Computed values

film of orthorhombic LaGaO₃(100) on orthorhombic SrHfO₃(001) / r²SCAN+rVV10 with HSE06 band edges / hole barrier from LaGaO₃ into SrHfO₃ 0.07 eV / electron barrier from SrHfO₃ into LaGaO₃ -0.17 eV